{"formula": "AuCuFe2O4", "sg": "P-6m2", "case": "-1.2% biaxial strain in the (0001) plane", "xc": "DFT (PBEsol)", "remark": "doubtful: it relaxed to a cell whose proportions differ from the given one's by over 8%", "density of states within about 0.2 eV of the Fermi level [states/eV per atom]": 0.824, "spin polarisation near the Fermi level [%]": -86.70, "largest spin moment on one atom [μB]": 1.039, "energy relative to the unstrained cell [meV/atom]": 2.418, "mean in-plane stress, positive in tension [GPa]": -3.223}
{"formula": "Zr₄VO₃N₂", "sg": "No. 166", "xc": "MS-B86bl", "remark": "doubtful: it includes the strain energy of another functional's geometry", "formation energy [eV per atom]": -1.94}
{"formula": "Ti₅Ga₂N₃", "sg": "No. 166", "case": "at 2 GPa", "xc": "PET-OMat-S (machine-learned potential)", "volume [Å³ per atom]": 12.3}
{"formula": "Ti4S5Te3", "sg": "Pm", "xc": "HSE06+D3(BJ)", "calculated band gap [eV]": 0.00}